At the r2SCAN+rVV10 level, InSb2Se3 [P-3m1] shows an avg. Bader vol. (In) of 17.9 Å^3, an avg. Bader vol. (Sb) of 27.6 Å^3 and an avg. Bader vol. (Se) of 30.7 Å^3.